- Ga₂SeS [P6̄m2, No. 187]: PBEsol+D3(BJ) GH 26.16 GPa, VRH Young's modulus 64.53 GPa, elastic stiffness coefficient c11 105.1 GPa, elastic stiffness coefficient c12 29.92 GPa, elastic stiffness coefficient c13 16.96 GPa, elastic stiffness coefficient c33 51.33 GPa
- TeSe₁₁ [C2, No. 5]: PET-OMAD-S+D3(BJ) (machine-learned potential) (remark: doubtful: it relaxed to a cell whose proportions differ from the given one's by over 8%) GH 32.07 GPa, VRH Young's modulus 78.33 GPa, maximum zone-centre vibrational frequency of the computational cell 227.2 cm-1, mixing enthalpy (reference states: Te and Se, both in space group P3121) 3.816 meV/atom, Poisson's ratio (Voigt–Reuss–Hill average) 0.221
- Li2TaNbO6 [R-3]: MACE-MPA-0 (machine-learned potential) GH 95.42 GPa, VRH Young's modulus 233.7 GPa, elastic stiffness coefficient c11 266.2 GPa, elastic stiffness coefficient c12 56.10 GPa, elastic stiffness coefficient c13 94.56 GPa, elastic stiffness coefficient c33 250.2 GPa
- Hf₄Ni₄PbSi₃ [P4̄3m, No. 215]: SevenNet-0 (machine-learned potential) GH 41.71 GPa, VRH Young's modulus 114.9 GPa, maximum zone-centre vibrational frequency of the computational cell 276.5 cm-1, ΔE_mix vs. F4̄3m HfNiSi and F4̄3m HfNiPb 25.89 meV/atom
- MgZn₅S₃Te₃ [P31m, No. 157]: DFT-PBEsol GH 23.07 GPa, VRH Young's modulus 60.79 GPa, maximum zone-centre vibrational frequency of the computational cell 364.4 cm-1, ΔE_mix vs. P3m1 Mg₂STe and P3m1 Zn₂STe 36.48 meV/atom, Poisson's ratio (Voigt–Reuss–Hill average) 0.318, polycrystalline longitudinal sound velocity 4.254 km s⁻¹
- In2B2AsP3 [Fmm2]: MACE-MPA-0 (machine-learned potential) (remark: doubtful: it relaxed to a cell whose proportions differ from the given one's by over 8%) GH 21.66 GPa, VRH Young's modulus 59.20 GPa, maximum zone-centre vibrational frequency of the computational cell 461.0 cm-1, ΔE_mix vs. P4̄m2 InBAs₂ and P4̄m2 InBP₂ -11.42 meV/atom, Poisson's ratio (Voigt–Reuss–Hill average) 0.367, estimated Vickers hardness (empirical correlation) 3.270 GPa
- In₃Al₂P₃As₂ [R3m, No. 160]: MACE-MPA-0 (machine-learned potential) GH 28.33 GPa, VRH Young's modulus 74.84 GPa, elastic stiffness coefficient c11 118.2 GPa, elastic stiffness coefficient c12 51.64 GPa, elastic stiffness coefficient c13 40.53 GPa, elastic stiffness coefficient c33 125.1 GPa
- ScTaGa₂Si₂ [C2, No. 5]: PET-OMAD-S (machine-learned potential) GH 45.75 GPa, VRH Young's modulus 121.9 GPa
- Cu₄BiSb₃S₈ [Pm, No. 6]: PET-OMAD-S (machine-learned potential) GH 26.82 GPa, VRH Young's modulus 69.82 GPa, maximum zone-centre vibrational frequency of the computational cell 338.0 cm-1, ΔE_mix vs. Pnma CuBiS₂ and Pnma CuSbS₂ 1.065 meV/atom, Poisson's ratio (Voigt–Reuss–Hill average) 0.301, polycrystalline longitudinal sound velocity 4.123 km s⁻¹
- AlB₂P₂As [P3m1, No. 156]: SevenNet-l3i5 (machine-learned potential) (remark: doubtful: it relaxed to a cell whose proportions differ from the given one's by over 8%) GH 45.00 GPa, VRH Young's modulus 121.5 GPa, elastic stiffness coefficient c11 199.2 GPa, elastic stiffness coefficient c12 84.01 GPa, elastic stiffness coefficient c13 105.4 GPa, elastic stiffness coefficient c33 242.4 GPa
- Ag₂HgSiTe₄ [I4̄2m, No. 121]: PET-OMAD-S (machine-learned potential) GH 14.00 GPa, VRH Young's modulus 38.04 GPa, elastic stiffness coefficient c11 57.16 GPa, elastic stiffness coefficient c12 39.05 GPa, elastic stiffness coefficient c13 38.71 GPa, elastic stiffness coefficient c33 56.59 GPa
- YScGa₂O₆ [R3, No. 146]: DFT-r2SCAN GH 77.82 GPa, VRH Young's modulus 205.0 GPa, maximum zone-centre vibrational frequency of the computational cell 679.2 cm-1, ΔE_mix vs. R32 YGaO₃ and R32 ScGaO₃ -13.29 meV/atom, Poisson's ratio (Voigt–Reuss–Hill average) 0.317, polycrystalline longitudinal sound velocity 7.297 km s⁻¹
- Bi2VSbO8 [P-1]: SevenNet-0 (machine-learned potential) GH 53.11 GPa, VRH Young's modulus 135.7 GPa, maximum zone-centre vibrational frequency of the computational cell 725.2 cm-1, Poisson's ratio (Voigt–Reuss–Hill average) 0.278, polycrystalline longitudinal sound velocity 4.825 km s⁻¹, transverse acoustic velocity vT in polycrystalline form 2.677 km s⁻¹
- Ni₃PtGe₂Si₂ [Pm, No. 6]: PET-OMat-S (machine-learned potential) GH 55.27 GPa, VRH Young's modulus 147.2 GPa, maximum zone-centre vibrational frequency of the computational cell 392.4 cm-1, ΔE_mix vs. P21/m Ni₂GeSi and P21/m Pt₂GeSi 3.404 meV/atom
- TiVCo₆N₂ [Fm3̄m, No. 225]: MACE-MPA-0 (machine-learned potential) GH 120.4 GPa, VRH Young's modulus 309.3 GPa, maximum zone-centre vibrational frequency of the computational cell 536.4 cm-1, ΔE_mix vs. Pm3̄m VCo₃N and Pm3̄m TiCo₃N 14.01 meV/atom, Poisson's ratio (Voigt–Reuss–Hill average) 0.284, polycrystalline longitudinal sound velocity 7.204 km s⁻¹
- Mg₃ZnCd₄S₈ [Pm, No. 6]: PET-OMAD-S+D3(BJ) (machine-learned potential) GH 16.69 GPa, VRH Young's modulus 46.06 GPa, maximum zone-centre vibrational frequency of the computational cell 388.9 cm-1, ΔE_mix vs. Pm Mg₃Zn₅S₈ and Pm Mg₃Cd₅S₈ 5.869 meV/atom, Poisson's ratio (Voigt–Reuss–Hill average) 0.380, polycrystalline longitudinal sound velocity 4.707 km s⁻¹
- Zn2Cd2S3Se [Cm]: PET-OMAD-S (machine-learned potential) GH 22.80 GPa, VRH Young's modulus 61.05 GPa, maximum zone-centre vibrational frequency of the computational cell 302.4 cm-1, ΔE_mix vs. Cm Zn₄S₃Se and Cm Cd₄S₃Se 25.01 meV/atom
- Ta₂VCN₂ [Amm2, No. 38]: MACE-MPA-0 (machine-learned potential) GH 70.38 GPa, VRH Young's modulus 194.1 GPa
- FeCoB₂ [Amm2, No. 38]: SevenNet-0 (machine-learned potential) GH 92.98 GPa, VRH Young's modulus 250.8 GPa, Poisson's ratio (Voigt–Reuss–Hill average) 0.348, polycrystalline longitudinal sound velocity 7.447 km s⁻¹, transverse acoustic velocity vT in polycrystalline form 3.592 km s⁻¹, Debye characteristic temperature from elastic data 604.7 K
- SnGeSi6O16 [C2]: SevenNet-0 (machine-learned potential) GH 28.40 GPa, VRH Young's modulus 51.44 GPa, maximum zone-centre vibrational frequency of the computational cell 1165 cm-1, ΔE_mix vs. C2 GeSi₃O₈ and C2 SnSi₃O₈ 0.530 meV/atom
- Li₄Mg₃Cd [R3̄m, No. 166]: PET-MAD-S 1.6 (machine-learned potential) GH 14.03 GPa, VRH Young's modulus 36.25 GPa, elastic stiffness coefficient c11 60.04 GPa, elastic stiffness coefficient c12 17.10 GPa, elastic stiffness coefficient c13 9.60 GPa, elastic stiffness coefficient c33 68.39 GPa
- CsRbSnI6 [F-43m]: DFT (LDA) (remark: doubtful) GH 5.43 GPa, VRH Young's modulus 14.74 GPa, Poisson's ratio (Voigt–Reuss–Hill average) 0.356
- Co₂NiCu [I4/mmm, No. 139]: SevenNet-l3i5 (machine-learned potential) GH 83.55 GPa, VRH Young's modulus 224.6 GPa, elastic stiffness coefficient c11 286.0 GPa, elastic stiffness coefficient c12 214.9 GPa, elastic stiffness coefficient c13 208.4 GPa, elastic stiffness coefficient c33 333.1 GPa
- Sn2GeSi [P-4m2]: LAK GH 39.61 GPa, VRH Young's modulus 95.51 GPa, elastic stiffness coefficient c11 112.5 GPa, elastic stiffness coefficient c12 14.77 GPa
- Cd₄Hg₂SeS₅ [P3m1, No. 156]: PET-OMat-S (machine-learned potential) GH 16.80 GPa, VRH Young's modulus 45.28 GPa, elastic stiffness coefficient c11 77.46 GPa, elastic stiffness coefficient c12 38.18 GPa, elastic stiffness coefficient c13 33.00 GPa, elastic stiffness coefficient c33 83.58 GPa
- Pb₅S₄Se [C2/m, No. 12]: PET-MAD-S 1.6 (machine-learned potential) GH 26.23 GPa, VRH Young's modulus 67.80 GPa, Poisson's ratio (Voigt–Reuss–Hill average) 0.293, polycrystalline longitudinal sound velocity 3.439 km s⁻¹, transverse acoustic velocity vT in polycrystalline form 1.862 km s⁻¹, Debye characteristic temperature from elastic data 205.5 K
- In2Ga4As5Sb [Cm]: DFT-PBEsol GH 32.16 GPa, VRH Young's modulus 81.79 GPa
- CuAu-ordered AlGaAs2 [P-4m2]: PET-OMat-S+D3(BJ) (machine-learned potential) GH 39.89 GPa, VRH Young's modulus 100.6 GPa, ΔE_mix vs. F4̄3m AlAs and F4̄3m GaAs 0.757 meV/atom, Poisson's ratio (Voigt–Reuss–Hill average) 0.261, polycrystalline longitudinal sound velocity 5.245 km s⁻¹, transverse acoustic velocity vT in polycrystalline form 2.985 km s⁻¹
- Mg₃Zn₂O₅ [C2/m, No. 12]: DFT-PBE GH 89.41 GPa, VRH Young's modulus 225.4 GPa, Poisson's ratio (Voigt–Reuss–Hill average) 0.261, polycrystalline longitudinal sound velocity 7.592 km s⁻¹, transverse acoustic velocity vT in polycrystalline form 4.319 km s⁻¹
- HfTiV₂Si₈ [Cm, No. 8]: PET-OMat-S (machine-learned potential) GH 85.94 GPa, VRH Young's modulus 214.5 GPa, maximum zone-centre vibrational frequency of the computational cell 447.6 cm-1, ΔE_mix vs. Amm2 TiVSi₄ and Amm2 HfVSi₄ 10.81 meV/atom
- SnSiGe2S8 [C2]: PET-OMat-S (machine-learned potential) GH 13.42 GPa, VRH Young's modulus 31.96 GPa, maximum zone-centre vibrational frequency of the computational cell 538.6 cm-1, ΔE_mix vs. C2 SiGe₃S₈ and C2 Sn₃SiS₈ 3.073 meV/atom, Poisson's ratio (Voigt–Reuss–Hill average) 0.191, polycrystalline longitudinal sound velocity 3.449 km s⁻¹
- Al₄AsP₃ [P4̄3m, No. 215]: GFN1-xTB (tight binding) GH 35.77 GPa, VRH Young's modulus 91.62 GPa, maximum zone-centre vibrational frequency of the computational cell 379.9 cm-1, ΔE_mix vs. F4̄3m AlAs and F4̄3m AlP -21.69 meV/atom, Poisson's ratio (Voigt–Reuss–Hill average) 0.281, estimated Vickers hardness (empirical correlation) 5.401 GPa